PbCd$_{2}$ZnSe$_{4}$ (P3m1) (at p = 4.5 GPa) was studied in GGA-PBE, where its computed bandgap energy equals 1.0 eV.
ordered In$_{0.75}$Ga$_{0.25}$S (P3m1) (in the unit cell of In$_{3}$GaSe$_{4}$) was studied in PBE0@PBE, where its computed bandgap energy equals 1.8 eV.